Σ11 (113)[1-10] symmetric tilt grain boundary of CaF2-structured CoSi₂ with substitutional S on Si sites (areal solute density 1.07 atoms/nm²) was studied in r2SCAN, where its shortest S-Co distance equals 2.15 Å, its shortest S-Si distance equals 2.17 Å and its expansion normal to the boundary, relative to the clean one equals -0.01 Å.
C penetration into Ir(111) (θ_C = 1.7 atoms/nm², lowest surface minimum → lowest subsurface minimum ≤ 2.15 Å deep) was studied in RPBE + harmonic transition-state theory on rescaled rev-vdW-DF2 geometries and vibrations, where its log10 of the rate constant in s⁻¹ (200 °C) equals -5.4, its log10 of the rate constant in s⁻¹ (300 °C) equals -2.2 and its log10 of the rate constant in s⁻¹ (400 °C) equals 0.1.
Within PBE0-D3(BJ), the gas-phase reaction InH2Br → InH + HBr (remark: not checked against measurements) is found to have a reaction enthalpy at 298 K of 146.0 kJ/mol and a reaction entropy at 298 K and 1 bar of 119 J/(mol K).
One HF molecule in Si₄O₅N₂ glass (lowest-energy interstitial site of one cell, centre 2.57 Å from the nearest pristine host atom, shortest contact with the host H···O 1.63 Å) was studied in PBE0-D3(BJ) on r2SCAN+rVV10 geometries (remark: not checked against measurements; a learned potential made the glass; for the intact gas, which may also react with the glass), where its solution energy (from the free gas, negative if bound) equals -0.47 eV.
Within transition-state theory on PBE0-D3(BJ) with Lindemann falloff, the gas-phase reaction cod → cyclo[CH2CHCHCH2CHCHCHCH] + H2 (cod: 1,5-cyclooctadiene) (remark: the same calculation in ωB97M-V missed its lab check on main-group rates) is found to have a log10 of the rate constant in s⁻¹ (300 °C, in 100 Pa of N2) of -11.6.
Within ωB97X-D3(BJ), gaseous SnCl3(NHtBu)⁻ (doublet, anion of: (tert-butylamido)trichlorotin) is found to have a largest Cl-Sn-N angle of 105 degrees.
Cu(Ga) in β-Ga₂O₃ (on Ga bonded to 6 O at 2.00 Å on average, magnetization 3 μB per cell at charge +1 and 2 μB per cell at charge 0) was studied in HSE06 (remark: from an extrapolated curve; such barriers missed their lab check, and real ones can be far lower), where its classical capture barrier from the configuration-coordinate curves (electron capture at charge +1) equals 1.30 eV and its Marcus capture barrier (electron capture at charge +1) equals 1.96 eV.
Within HSE06, Bi_Mo point defect in suspended monolayer 2H-MoS₂ (remark: the spin is unsure; such sites, shapes and spins missed their lab check) is found to have a net spin moment (charge +1) of 2 μB.
Within r2SCAN+rVV10//PBE0-D3(BJ), the gas-phase reaction SiHCl3 → SiCl2 + HCl (remark: the same calculation in ωB97M-V missed its lab check on main-group barriers) is found to have an activation enthalpy at 298 K (one step) of 267.6 kJ/mol.
Within r2SCAN+rVV10//rev-vdW-DF2, adsorbed layer of Br atoms on Mo(110) (in-plane cell area 1.12 nm²) (remark: at best metastable in rev-vdW-DF2; a forced packing, past saturation) is found to have a mean formation energy per adsorbate (12.5 per nm², against Br2(g)) of -1.67 eV.
monoclinic ZrO₂ (P21/c) alloyed with Sn at 6.25% of the metal sites (stress-free, Zr₃₀Sn₂O₆₄ SQS supercell, one configuration) was studied in r2SCAN+rVV10, where its monoclinic angle equals 99.0 degrees and its volume per cation site equals 35.03 Å³.
Within scalar-relativistic PBE0, the isolated neutral Hf–W diatomic system (lowest state found, referenced to the free atoms) (remark: not checked against measurements) is found to have an interaction energy (0.4 Å apart) of 10114.3 eV, an interaction energy (0.45 Å apart) of 7049.0 eV, an interaction energy (0.5 Å apart) of 4957.7 eV, an interaction energy (0.6 Å apart) of 2517.3 eV, an interaction energy (0.7 Å apart) of 1344.4 eV and an interaction energy (0.8 Å apart) of 754.8 eV.
Within optB88-vdW//r2SCAN+rVV10, the reaction Ru(EtCp)2 → Ru(EtCp)* + EtCp* (Ru(EtCp)2 = bis(ethylcyclopentadienyl)ruthenium) at a full inhibitor layer of aniline (bound by aniline → C6H6N* + ½ H2; 2.0 per nm²), less one molecule per cell, on clean (0001) facet of Co (A = 1.47 nm² per cell) (remark: not checked against measurements; from a constrained structure, not a true saddle; the top may be a constrained point on the way into the layer) is found to have a transition-state energy (relative to the separated reactants) of -0.45 eV, an activation barrier (from the adsorbed state) of 0.74 eV and a shift of the transition-state energy by the inhibitor (inhibited less uninhibited surface, each at its best site) of 0.00 eV.
Within r2SCAN-D4//ωB97X-D3(BJ), the gas-phase dissociation IrOBr2 → IrBr2 + O (remark: not checked against measurements) is found to have a bond dissociation energy at 0 K of 4.69 eV.
A Ga atom (bonded to 4 O; 2.37 Å from the defect) at interstitial H (charge -1; as a hydroxyl; nearest metals Ga at 2.4 Å, Ga at 2.5 Å, Ga at 2.7 Å, In at 2.8 Å and Ga at 2.9 Å) in InGaZnO₄ in the amorphous phase was studied in r2SCAN (remark: not checked against measurements; a learned potential made the glass; it may ionize in a larger cell; metals trap two of the electrons, and in HSE06 such forms are almost never as stable as charge +1; without the cell's charged background, about 0.2 eV higher per unit of positive charge; with the core hole its sign may differ), where its initial-state Ga 1s binding-energy shift (relative to its element's mean in the defect-free film) equals 0.27 eV and its initial-state Ga 1s binding-energy shift (relative to the same atom without the defect) equals 0.46 eV.
Within LAK on r2SCAN geometries, an O atom (bonded to 1 Ga and 3 Zn; 3.99 Å from the defect) at interstitial H (charge -1; as a hydroxyl; nearest metals Ga at 2.5 Å, Zn at 2.5 Å, Ga at 2.6 Å, In at 3.0 Å and Zn at 3.4 Å) in a-In–Ga–Zn–O with cation ratio In:Ga:Zn = 1:3:2 (remark: such values missed their lab check; a learned potential made the glass; metals trap two of the electrons, and in HSE06 such forms are almost never as stable as charge +1) is found to have a quadrupole coupling C_Q of ¹⁷O of -2.57 MHz.
CF3COOH adsorbed on Si(100)-(2×1), with one H on each dimer atom (coverage 0.85 per nm², reacted: 1 of its O on 1 Si, 1 of its C on 1 Si, inserted into a surface bond, and in the surface 1 Si-Si bond opened) was studied in HSE06-D3//r2SCAN+rVV10 (remark: not checked against measurements; other products may be lower), where its reactive adsorption energy from the gas (negative if exothermic) equals -0.98 eV.
Within RPBE on r2SCAN+rVV10 geometries, isolated W atom on substrate-free 1T-TiS₂ single layer with a cross-layer S vacancy pair on nearest-neighbour top and bottom sites (remark: not checked against measurements; the empty opening is metastable; a trap on the path costs more to leave; assumes that the spin changes freely) is found to have a barrier to pass through the sheet from where it lands of 1.24 eV.
a single interstitial Be atom in a-Si₃N₄ (mean of per-cell minimum-energy sites) was studied in DD-PBE0 on r2SCAN geometries (remark: not checked against measurements; a learned potential made the glass; the guest binds to a flaw of the glass in some cells), where its transition level above valence band (+2/0) equals 2.49 eV.
The perfect 60° dislocation in indium arsenide InAs (space group F-43m, #216) (Burgers vector 1/2⟨110⟩, line along ⟨110⟩, glide plane (111), core structure: glide set, with a 5/7 ring and a single period, dipole array with cores 21 Å apart) was studied in r2SCAN (remark: not checked against measurements), where its lowest change in an atom's Voronoi volume from the bulk (at the In core) equals -5.4 % and its highest change in an atom's Voronoi volume from the bulk (at the In core) equals 20.5 %.
Within transition-state theory on optB88-vdW//r2SCAN+rVV10, the reaction O-H* + HfCp(OMe)3 → O-Hf(C5H5)(OMe)2* + MeOH (HfCp(OMe)3 = (cyclopentadienyl)trimethoxohafnium) on hydroxylated monoclinic ZrO₂ (-111) surface with a bridging OH density of 4.5 nm⁻² (supercell area 1.33 nm², p_gas = 10 Pa) (remark: r2SCAN+rVV10 missed its lab check on sticking probabilities; a lower path may exist; includes a rearrangement of the surface; with estimated vibrations) is found to have a log10 of the net rate per site in s⁻¹, ignoring competing reactions (150 °C) of -0.2, a log10 of the net rate per site in s⁻¹, ignoring competing reactions (250 °C) of 2.1, a log10 of the net rate per site in s⁻¹, ignoring competing reactions (350 °C) of 3.5 and a log10 of the net rate per site in s⁻¹, ignoring competing reactions (450 °C) of 3.9.
Within HSE06, freestanding 1T-PtSe₂ monolayer with one Pt vacancy (remark: depends on the cell's size; a hybrid suits the metal reservoir poorly; not checked against measurements) is found to have a formation energy when neutral (from fcc Pt) of 3.83 eV, a formation energy when neutral (Pt-rich) of 3.83 eV and a formation energy when neutral (Se-rich) of 2.28 eV.
A Ga atom (neighbours O at 1.86, 1.88 and 1.88 Å; H at 1.71 Å; nearest metal Ga at 2.74 Å; 1.57 Å from the defect) at an O vacancy holding one H (charge 0; as H on metal; the missing O was bonded to 3 Ga; nearest metals Ga at 1.6 Å, Ga at 1.8 Å, Ga at 2.0 Å, Ga at 3.5 Å and Ga at 3.5 Å) in amorphous Ga-Zn oxide (Ga:Zn = 5:1) was studied in LAK on r2SCAN geometries (remark: a learned potential made the glass; the structure isn't a minimum in HSE06; this form is never the stable one in HSE06), where its net s spin on the atom (in its PAW sphere) equals 0.017 electrons, its net p spin on the atom (in its PAW sphere) equals 0.037 electrons and its net d spin on the atom (in its PAW sphere) equals 0.024 electrons.
The band of the N-H stretch of hydrogen-bonded NH2 bonded to two Si (the lower in wavenumber of 2 such; one mode per cell) at the reacting site before the step N-MoF5* + N2H4 → N-MoF4(NHNH2)* + HF (earlier: MoF6 binds at N-H and loses F as HF; one surface proton had also moved) on β-Si₃N₄(0001) surface terminated with 6.0 NH₂ and 6.0 NH per nm² (in-plane cell area of 1.5 nm²) was studied in r2SCAN+rVV10, where its mean length of the stretching bonds equals 1.049 Å, its Cartesian force constant between the bond's two atoms (along the bond) equals 28.6 eV/Å² and its hydrogen-bond length from H to N equals 1.95 Å.